1. Cu5GePd6, (010) film, ca. 13 Å thick, in the ordered crystal's own setting: r2SCAN meta-GGA work function Φ 4.78 eV
2. Au3Ca2Sr [P4/mmm], (1 1 0) facet, film 12.9 angstroms in thickness: r2SCAN meta-GGA work function Φ 2.75 eV
3. Ga2HfPd [Pnma], (1 0 0) facet, film 16.3 angstroms in thickness: rev-vdW-DF2 work function Φ 4.44 eV
4. rocksaline MgMoN2, (11-20) facet, film 4.3 angstroms in thickness: DFT-LDA work function Φ 4.13 eV
5. AuBaSiZn2 [I4mm], (1 0 0) facet, film 6.6 angstroms in thickness: r2SCAN meta-GGA work function Φ 3.45 eV
6. germanium ditelluride [I-42d], (1 1 0) facet, film 12.3 angstroms in thickness: DFT (PBEsol) (remark: doubtful) work function Φ 4.83 eV
7. ytterbium hexaboride [Pm-3m], (1 1 0) facet, film 11.6 angstroms in thickness: DFT (PBEsol) work function Φ 5.21 eV [experiment: YbB6 (Pm-3m): work function 3.1 eV (thermionic emission)]
8. Sc2AuGa3 [P3m1], (11-20) surface, 10.8 Å film: r2SCAN-L work function Φ 4.23 eV